- lanarkite-type O5Pb2Se: GGA-PBE calculated min. direct gap 2.60 eV
- orthorhombic GeN2Zn (Pna21, No. 33): HSE calculated min. direct gap 3.25 eV [observed: band gap 3.3 eV (orthorhombic)]